DFT results

Formula & Symmetry & Method & Specific surface energy [J m-2] \\
\hline
(010)-oriented monoclinic KSbO2 surface & C2/c, no. 15 & r²SCAN+rVV10 & 0.3 \\